Computed values

| Formula | Space group | Case | Functional | Remark | Result |
|---|---|---|---|---|---|
| Bi$_{5}$SbSe$_{6}$ | P3m1 | Pb$_{\mathrm{Bi}}$ (site 3 of 5), 1 in 15 | vdW-DF-cx | doubtful | net spin moment of the cell 0.050 μB; largest spin moment on one atom 0.006 μB |
| GaIn | Pm$\bar{3}$m | V$_{\mathrm{Ga}}^{×}$, 32-atom cell, Ga-rich | PET-OMAD-S (machine-learned potential) | - | formation energy 0.11 eV |